Calculated properties

| Compound | Case | Method | Remark | Result |
|---|---|---|---|---|
| interstitial H in amorphous In-Ga-Zn oxide (In:Ga:Zn = 2:1:3) | 162-atom sample no. 3 | HSE06 (relaxed in HSE06) + transition-state theory with r²SCAN prefactors | a learned potential made the glass; the activation energy is too high, to judge by measurements | log10 of the diffusivity's Arrhenius prefactor in cm²/s (charge +1, 100 to 400 °C) -1.0 |
| V_O in low-density a-InGaZnO₄ (5.53 g/cm³) | sample #3, 168 atoms | HSE06 + transition-state theory with r²SCAN prefactors | a learned potential made the glass; not checked against measurements; corrected for the glass's own relaxation | log10 of the diffusivity's Arrhenius prefactor in cm²/s (charge +2, 100 to 400 °C) -1.6 |